Calculated properties

Q: What does r2SCAN+rVV10 give for the Ni(111)/wz-GaN(0001)/Ni(111) heterostructure under short-circuit conditions (8 cation planes thick, fcc Ni strained to fit the film, abrupt single-domain model, at the interface that the polarization points away from) (remark: not checked against measurements)?
A: The areal density of contacts from the film's N to the electrode's Ni is 20.0 per nm², the shortest length of contacts from the film's N to the electrode's Ni is 1.92 Å, the mean length of contacts from the film's N to the electrode's Ni is 2.10 Å, the areal density of contacts from the film's Ga to the electrode's Ni is 17.1 per nm², the shortest length of contacts from the film's Ga to the electrode's Ni is 2.62 Å and the mean length of contacts from the film's Ga to the electrode's Ni is 2.73 Å.